Computed values

formula	symmetry	case	experiment	functional	result
MgZn2P2	P-3m1	-	-	r²SCAN+rVV10	cell volume per atom 17 A^3/atom
AlRe2Si3	P4mm, No. 99	-	-	r2SCAN	ρ_calc 10.11 g/cm3; signed distance to the hull of all other phases (positive above) 99 meV per atom; E_coh 5.80 eV per atom; DOS(EF) 0.27 per eV per atom
In4NiPr	Cmcm, No. 63	-	-	r2SCAN	formation enthalpy -0.5 eV per atom
Zn3Pd5Sr4	Pm, No. 6	(10-1) facet	-	r2SCAN	γ_surf 0.7 J m-2
hexagonal BiPO4	P3121	-	density = 5.534 g/cm³ (ximengite, X-ray)	r2SCAN	ρ_calc 5.51 g/cm3; signed distance to the hull of all other phases (positive above) 10 meV per atom; E_coh 4.90 eV per atom
Al10Os2Ca	Cmcm, No. 63	-	-	r²SCAN, from the Fermi surface	average plasma frequency 2.16 eV
MoTa3	Cmmm, No. 65	-	-	Ziman's formula (on r²SCAN's electron-phonon coupling, with PBEsol's spin-orbit correction)	relative increase in electron-phonon resistivity with temperature at 300 K in r²SCAN (spin-orbit correction included, if any) 0.356 % per K
Ni4UP2	P42/mnm, No. 136	-	-	r2SCAN	cell volume per atom 13 A^3/atom